{"formula": "Cu₂MnHfS₄", "sg": "No. 121", "case": "(010) plane strained biaxially by -1%", "xc": "HSE06 hybrid DFT", "longest distance from Hf to its first shell of neighbours [Å]": 2.404, "strain normal to the (010) plane [%]": 0.978}
{"formula": "Hf₃ZrPd₄Ge₄", "sg": "No. 6", "case": "(001) plane strained biaxially by -0.5%", "xc": "r2SCAN meta-GGA", "longest distance from Hf to its first shell of neighbours [Å]": 3.486, "strain normal to the (001) plane [%]": 0.386}
{"formula": "HfTiVSe₆", "sg": "No. 8", "case": "ε_[010] = +3%, uniaxial", "xc": "r²SCAN+D3(BJ)", "longest distance from Hf to its first shell of neighbours [Å]": 2.656, "mean transverse strain [%]": -0.836}
{"formula": "ordered Hf₀.₂₅Ti₀.₇₅O₂", "sg": "No. 8", "case": "(100) plane strained biaxially by -2%", "xc": "r2SCAN meta-GGA", "longest distance from Hf to its first shell of neighbours [Å]": 2.159, "strain normal to the (100) plane [%]": 2.997}
{"formula": "Hf₃Fe", "sg": "No. 63", "case": "(001) plane strained biaxially by +2%", "xc": "r2SCAN meta-GGA", "longest distance from Hf to its first shell of neighbours [Å]": 2.636, "strain normal to the (001) plane [%]": -2.165}
{"formula": "Hf2Zr2Se7Te", "sg": "Pm", "case": "-0.75% uniaxial strain along [100]", "xc": "HSE06+D3", "longest distance from Hf to its first shell of neighbours [Å]": 2.877, "mean transverse strain [%]": 0.133}
{"formula": "HfRh₅", "sg": "No. 65", "case": "(100) plane strained biaxially by +3%", "xc": "r2SCAN meta-GGA", "longest distance from Hf to its first shell of neighbours [Å]": 2.887, "strain normal to the (100) plane [%]": -3.081}
{"formula": "HfAl₂F₈", "sg": "No. 12", "case": "(010) plane strained biaxially by +1%", "xc": "HSE06 hybrid DFT", "longest distance from Hf to its first shell of neighbours [Å]": 2.001, "strain normal to the (010) plane [%]": -0.306}
{"formula": "HfZr₂Pd₄As₄", "sg": "No. 6", "case": "ε_[001] = +1.5%, uniaxial", "xc": "r2SCAN meta-GGA", "longest distance from Hf to its first shell of neighbours [Å]": 3.224, "mean transverse strain [%]": -0.501}
{"formula": "In2HfBr2I4", "sg": "C2/m", "case": "+1.5% biaxial strain in the (100) plane", "xc": "HSE06 hybrid DFT", "longest distance from Hf to its first shell of neighbours [Å]": 2.863, "strain normal to the (100) plane [%]": -0.929}
{"formula": "Hf₃FeIr₂", "sg": "No. 123", "case": "(001) plane strained biaxially by +2.4%", "xc": "r2SCAN meta-GGA", "remark": "doubtful", "longest distance from Hf to its first shell of neighbours [Å]": 3.302}
{"formula": "BaHfSb₂O₈", "sg": "No. 12", "case": "(001) plane strained biaxially by +0.75%", "xc": "HSE06 hybrid DFT", "longest distance from Hf to its first shell of neighbours [Å]": 2.088, "strain normal to the (001) plane [%]": -0.415}
{"formula": "ordered Hf₀.₆₂₅Zr₀.₃₇₅N", "sg": "No. 10", "case": "(001) plane strained biaxially by -0.75%", "xc": "r2SCAN meta-GGA", "longest distance from Hf to its first shell of neighbours [Å]": 2.266, "strain normal to the (001) plane [%]": 0.629}
{"formula": "HfZr2S3Te3", "sg": "Cm", "case": "at 3 GPa", "xc": "r²SCAN+D3(BJ)", "longest distance from Hf to its first shell of neighbours [Å]": 2.496, "change in volume [%]": -7.895}
{"formula": "HfGeSeTe₃", "sg": "No. 36", "case": "external pressure of 6 GPa", "xc": "r²SCAN+D3(BJ)", "longest distance from Hf to its first shell of neighbours [Å]": 2.931, "change in volume [%]": -13.73}
{"formula": "HfCuPb", "sg": "No. 62", "case": "(100) plane strained biaxially by +2%", "xc": "r2SCAN meta-GGA", "longest distance from Hf to its first shell of neighbours [Å]": 3.434, "strain normal to the (100) plane [%]": -1.667}
{"formula": "HfZrMo₄O₁₆", "sg": "No. 5", "case": "external pressure of 20 GPa", "xc": "r2SCAN meta-GGA", "longest distance from Hf to its first shell of neighbours [Å]": 2.149, "change in volume [%]": -13.91}
{"formula": "Hf₃SiC", "sg": "No. 63", "case": "(001) plane strained biaxially by -0.8%", "xc": "r2SCAN meta-GGA", "longest distance from Hf to its first shell of neighbours [Å]": 2.272, "strain normal to the (001) plane [%]": 0.511}
{"formula": "Nb₃HfO₈", "sg": "No. 47", "case": "ε_[100] = +2%, uniaxial", "xc": "r2SCAN meta-GGA", "longest distance from Hf to its first shell of neighbours [Å]": 2.068, "mean transverse strain [%]": -0.686}
{"formula": "HfZr₂Ni₄Ge₄", "sg": "No. 71", "case": "ε_[100] = -1%, uniaxial", "xc": "r2SCAN meta-GGA", "longest distance from Hf to its first shell of neighbours [Å]": 2.754, "mean transverse strain [%]": 0.291}
{"formula": "ordered Hf₀.₅Ti₀.₅Cr₂", "sg": "No. 51", "case": "ε_[100] = -4.5%, uniaxial", "xc": "r2SCAN meta-GGA", "longest distance from Hf to its first shell of neighbours [Å]": 3.040, "mean transverse strain [%]": 1.624}
{"formula": "CeCuHf₂N₄", "sg": "No. 63", "xc": "DFT (PBEsol)", "longest distance from Hf to its first shell of neighbours [Å]": 2.336}
{"formula": "Hf2Te", "sg": "C2/m", "case": "+3% biaxial strain in the (001) plane", "xc": "r2SCAN meta-GGA", "longest distance from Hf to its first shell of neighbours [Å]": 3.864, "strain normal to the (001) plane [%]": -2.129}
{"formula": "Hf₂Ti₂In", "sg": "No. 47", "case": "(001) plane strained biaxially by +1%", "xc": "r2SCAN meta-GGA", "longest distance from Hf to its first shell of neighbours [Å]": 3.239, "strain normal to the (001) plane [%]": -0.964}